SevenNet-0 (machine-learned potential) predicts that Cu2HgSiSeTe3 [Cm, #8] has a formation energy from the elements of -0.17 eV/atom.
mBEEF gives NbRuSi [P-62m, #189] a formation energy from the elements of -0.66 eV/atom.
MACE-MPA-0 (machine-learned potential) predicts that TiCr2 [Fd-3m, #227] has a formation energy from the elements of -0.11 eV/atom.
r2SCAN gives PbZn6Te7 [R3m] a formation energy from the elements of -0.50 eV/atom.
PBEsol gives Ti2Co3Ir [R-3m, #166] a formation energy from the elements of -0.42 eV/atom.
PBEsol predicts that Ti3Ru4Ge4 [Immm, #71] has a formation energy from the elements of -0.42 eV/atom.
mBEEF gives BiSbS3 [C2/m, #12] (remark: doubtful: it includes the strain energy of another functional's geometry) a formation energy from the elements of -0.23 eV/atom.
PBEsol predicts that MnCo3Al2 [P-3m1] has a formation energy from the elements of -0.44 eV/atom.
mBEEF gives GaSH [P1, #1] (remark: doubtful: it includes the strain energy of another functional's geometry) a formation energy from the elements of -0.49 eV/atom.
SOGGA predicts that a nanosheet of WTiSeS3 has a formation energy from the elements of -0.91 eV/atom.
PBEsol gives HfTiW2C3 [Cm, #8] a formation energy from the elements of -0.58 eV/atom.
LDA predicts that TiZrCN [P4/mmm] has a formation energy from the elements of -1.55 eV/atom.